Calculated properties

When CH3OH(ads) → CH3O(ads) + H(ads) on Si-terminated CoSi2(111) is calculated with rev-vdW-DF2 (remark: this method missed its lab check), the activation energy from the adsorbed reactant is 0.32 eV and the saddle-point energy with respect to the gaseous reactant is -0.24 eV.
We ran transition-state theory on rev-vdW-DF2//r2SCAN+rVV10 on the reaction Ge-H* + HfCl4 → Ge-Cl* + HfHCl3 on Si0.5Ge0.5(100)-(2×1), with one H on each dimer atom (1.22 nm² cell, gas at 10 Pa) (remark: this method missed its lab check on sticking probabilities; one random arrangement of the alloy; with estimated vibrations) and found that its log10[k(250 °C)/s⁻¹] for the adsorbed precursor state reacting is 1.9.
We ran LC-ωPBE-D3(BJ)/SMD//B3LYP-D4 on the EDA-assisted Si–Si hydrolysis step in aqueous silicon etching (cluster model SiH2(SiH3)-SiH3) (3 further explicit waters, etchant at 1 mol/L, associative path) (remark: this method missed its lab check; the change with temperature is unreliable) and found that its log10 k (Eyring, per bond, k in s⁻¹, 80 °C, 1 M etchant) is -0.5.
When SiH3CH3* dissociation to CH3* + SiH3* on Si-terminated WSi2(112) (tetragonal phase) is calculated with RPBE//rev-vdW-DF2, the saddle-point energy with respect to the gaseous reactant is 1.60 eV.
We ran HSE06 on r2SCAN geometries on an O atom (bonded to 1 Ga and 2 Zn; to 1 In, 1 Ga and 2 Zn without the defect; 3.49 Å from the defect) at interstitial H (charge -1; as H on metal; nearest metals Zn at 1.7 Å, Ga at 1.7 Å, Ga at 3.1 Å, In at 3.4 Å and In at 3.4 Å) in amorphous InGaZnO4 (a-InGaZnO4) (remark: such values missed their lab check; a learned potential made the glass; usually not the lowest form at this charge; includes a lasting rearrangement of the glass; the sign means little, as η is near 1) and found that its oxygen-17 quadrupolar coupling C_Q is -2.87 MHz.
We ran ωB97M-V//ωB97X-D3(BJ) on the gas-phase dissociation Zn(NEt2)⁻ → Zn + NEt2⁻ (remark: not checked against measurements) and found that its reaction energy for dissociation at 0 K is 1.07 eV.
We ran ωB97M-V//ωB97X-D3(BJ) on gaseous WCl2(OH) (name: dichloro(hydroxo)tungsten) and found that its spin multiplicity of the lowest electronic state is 4.
When gaseous FeCpMe(CO)⁻ (doublet, anion of: carbonyl(cyclopentadienyl)(methyl)iron) is calculated with ωB97M-V//ωB97X-D3(BJ), the E_elec(S = 3/2) − E_elec(S = 1/2) is 0.35 eV.
When OsO⁺ formation from gas-phase OsOCl (e⁻ + OsOCl → OsO⁺ + Cl + 2e⁻) is calculated with ωB97M-V//ωB97X-D3(BJ) (remark: not checked against measurements; a ground state's spin is unsure), the thermochemical threshold at 0 K is 13.59 eV.
When the GeF2 + O channel of gas-phase GeOF2 dissociation is calculated with B2GP-PLYP-D3(BJ)//ωB97X-D3(BJ) (remark: not checked against measurements), the ΔE_diss(0 K) is 2.94 eV.
When a copper interstitial defect (Cu_{i}) in monoclinic HfO2 (P2_1/c) is calculated with HSE06 (remark: a lower state may be missing; a further charge may be stable; this method missed its lab check), the highest thermodynamically stable charge state is 3 e and the lowest stable charge state is -1 e.
We ran ωB97M-V//r2SCAN+rVV10 on the reaction C3H9Si* + H2O → C3H10OSi + H* at a full inhibitor layer of (dimethylamino)trimethylsilane (bound by SiMe3(NMe2) + H* → SiC3H9* + C2H7N; 3.0 per nm²) on monoclinic ZrO2(-111), hydroxylated (4.5 bridging OH per nm²) (1.33 nm² cell) (remark: r2SCAN+rVV10 missed its lab check on layers' densities and losses; a lower path may exist) and found that its activation barrier relative to the adsorbed state is 1.30 eV and its apparent barrier (transition state vs. separated reactants) is 0.38 eV.
We ran r2SCAN+rVV10 on tetragonal (P42/nmc) ZrO2 with La on 6.25% of the cation sites and compensating vacancies on 1.56% of the O sites (clamped to the polar phase's (001) plane at -2% biaxial strain, in its own lowest orientation, one quasi-random Zr30La2O63 cell) and found that its ECN(La) is 7.2, its mean bond length around La is 2.411 Å, its ECN(Zr) is 6.5, its mean bond length around Zr is 2.141 Å, its ECN(O) is 3.3 and its mean bond length around O is 2.149 Å.
When the N_O defect in a-In-Zn-O (In/Zn = 1/2) (at an O site originally bonded to Zn at 1.96 Å, In at 2.22 Å, In at 2.23 Å, In at 2.26 Å, Fermi level at the conduction band minimum, against ½N2 and ½O2) is calculated with DD-PBE0 (remark: a learned potential made the glass; not checked against measurements, and a related check on crystals missed; a single hole may be bound too weakly; one site in one model), the formation energy in charge state 0 is 4.85 eV.
When the gas-phase ion-pair formation e⁻ + BH(OiPr) → BH⁻ + OiPr⁺ (rearranged) + e⁻ is calculated with PBE0-D3(BJ)//ωB97X-D3(BJ) (remark: not checked against measurements), the thermochemical threshold at 0 K is 10.63 eV.
When the gas-phase dissociative electron attachment e⁻ + RuCp(CO) → Ru(CO)⁻ + Cp is calculated with r2SCAN-D4//ωB97X-D3(BJ) (remark: not checked against measurements), the thermochemical threshold at 0 K is 2.30 eV.
When butylphosphonic acid adsorbed on amorphous WO3 with 4.1 × 10¹⁴ OH/cm² (model of W native oxide) (1.46 nm² cell) is calculated with ωB97M-V//r2SCAN+rVV10 (remark: not checked against measurements; one patch of a glass that a learned potential made), the molecular adsorption energy (negative if bound) is -1.56 eV.
When an O atom (bonded to 1 Ga and 2 Zn; to 1 Ga and 3 Zn without the defect; 1.74 Å from the defect) at an O vacancy holding two H (charge +2; as one H on metal and a hydroxyl; the missing O was bonded to 2 Ga and 2 Zn; nearest metals Ga at 1.8 Å, Zn at 2.2 Å, Ga at 2.3 Å, Zn at 2.5 Å and Ga at 3.2 Å) in non-crystalline Ga-Zn oxide of metal composition Ga:Zn = 5:1 is calculated with r²SCAN (remark: not checked against measurements; a learned potential made the glass; without the cell's charged background, about 0.2 eV higher per unit of positive charge; with the core hole its sign may differ), the O 1s XPS binding energy shift (initial-state approximation) referenced to the mean of all O sites in the defect-free film is -0.33 eV and the O 1s BE shift (initial state only, same atom, defective minus pristine) is 0.12 eV.
When an O atom (bonded to 2 In and 1 Ga; 3.45 Å from the defect) at interstitial H (charge -1; as a hydroxyl; nearest metals In at 2.5 Å, In at 2.7 Å, Zn at 2.8 Å, Zn at 2.8 Å and In at 2.9 Å) in amorphous In-Ga-Zn oxide (In:Ga:Zn = 2:1:1) is calculated with r²SCAN (remark: such values missed their lab check; a learned potential made the glass; the structure isn't a minimum in HSE06; metals trap two of the electrons, and in HSE06 such forms are almost never as stable as charge +1; includes a lasting rearrangement of the glass), the oxygen-17 quadrupolar coupling C_Q is 4.97 MHz and the EFG tensor asymmetry is 0.16.
When the reaction MoCl4* → MoCl3* + Cl* on Mo(110) precovered with 10.7 Si per nm² (1.12 nm² cell) is calculated with harmonic transition-state theory on rev-vdW-DF2 (remark: this method missed its lab check on clean surfaces' barriers; may be too fast, as any rise to the separated fragments isn't counted), the log10(k_f/s⁻¹) at 200 °C is 11.6, the log10(k_f/s⁻¹) at 300 °C is 11.8, the log10(k_f/s⁻¹) at 400 °C is 11.9 and the log10 of the reactive sticking coefficient at 300 °C is 0.0.
We ran PBE0-D3(BJ) on gaseous [Zr(NMe2)4]2 and found that its dipole moment μ is 0.11 D, its ε_HOMO is -5.23 eV, its calculated E_LUMO − E_HOMO is 4.89 eV, its zero-point vibrational energy (ZPVE) is 1719.2 kJ mol⁻¹, its standard absolute molar entropy, 298 K is 967 J/(mol K) and its harmonic vibrational frequency of the most intense IR band is 2964 cm⁻¹.
When the etch step (*Si)2(*SiH)SiH + HF(g) → (*Si)(*SiH)SiHF + *SiH (HF breaking the Si-Si back bond) on H-terminated Si(100)-(2×1), one H per dimer atom (1.18 nm² cell) is calculated with r2SCAN+rVV10 (remark: not checked against measurements), the adsorption energy of the unreacted molecule (negative = exothermic) is -0.23 eV and the ΔE_rxn (separated reactants → product) is -0.51 eV.
When a vacant arsenic site (Va_{As}) in ZB GaAs (charge 0, spin 1/2, about Cs symmetry, nucleus: Ga with 4 As at 2.45 to 2.46 Å, 4.14 Å from the atom with the most spin, mean of 2 alike) is calculated with HSE06 (remark: this charge is never the stable one; the isotropic part lacks core polarization), the smallest-magnitude principal value of the ⁶⁹Ga hyperfine tensor is 133 MHz, the ⁶⁹Ga principal hyperfine coupling constant (second largest in magnitude) is 135 MHz and the largest-magnitude principal value of the ⁶⁹Ga hyperfine tensor is 152 MHz.
When the aqueous cleavage of the Si-O bond of Si(OSi(OH)3)(OH)2-OSi(OH)3 (a cluster model of SiO2) by HF with H3O⁺ (3 further explicit waters, etchant at 1 mol/L, its parts already together, an alternative to the lowest path found, associative path) is calculated with ωB97M-V/C-PCM//B3LYP-D4 (remark: this method missed its lab check), the Gibbs free energy of activation ΔG‡ at 25 °C for the greatest climb from the reactants or any previously reached minimum is 50.4 kJ mol⁻¹.